Calculated properties

G0W0@ωB97X-D3(BJ)//ωB97X-D3(BJ) run on gaseous Sn(CH2SiMe3)Cl3, name: trichloro(trimethylsilylmethyl)tin (remark: not checked against measurements) finished: IE of occupied level 2, numbered from the top with degenerate levels merged = 11.3 eV, IE of occupied level 3, numbered from the top with degenerate levels merged = 11.7 eV, IE of occupied level 4, numbered from the top with degenerate levels merged = 12.1 eV, IE of occupied level 5, numbered from the top with degenerate levels merged = 13.0 eV, IE of occupied level 6, numbered from the top with degenerate levels merged = 13.4 eV, IE of occupied level 7, numbered from the top with degenerate levels merged = 14.0 eV
G0W0@ωB97X-D3(BJ)//ωB97X-D3(BJ) run on gaseous Al(NMe2)3, name: tris(dimethylamido)aluminium (remark: not checked against measurements) finished: IE of occupied level 2, numbered from the top with degenerate levels merged = 8.8 eV, IE of occupied level 3, numbered from the top with degenerate levels merged = 11.5 eV, IE of occupied level 4, numbered from the top with degenerate levels merged = 12.8 eV, IE of occupied level 5, numbered from the top with degenerate levels merged = 13.6 eV, IE of occupied level 6, numbered from the top with degenerate levels merged = 14.8 eV, IE of occupied level 7, numbered from the top with degenerate levels merged = 15.2 eV